Computed values

r2SCAN on r2SCAN+rVV10 geometries predicts that a freestanding ZrO₂ membrane with (-111) faces and 6 cation layers, derived from the monoclinic P21/c polymorph (clean surfaces, 1 Ca substituting for Zr and 1 O vacancy per 44 Å² cell, dopants in the subsurface (second) cation layer) (remark: not checked against measurements; includes a move of the O vacancy to the surface) has a solution energy (taking up rock-salt CaO and giving off monoclinic ZrO2) of 0.468 eV per Ca and a change on doping in the vacuum-level step (face near the dopants minus far face) of -0.67 eV.